DFT results

Crystal	Symmetry	Case	Functional	Work function [eV]
Ti₂Rh₃	No. 139	(001) facet, 22.4-Å-thick slab	HSE06	4.21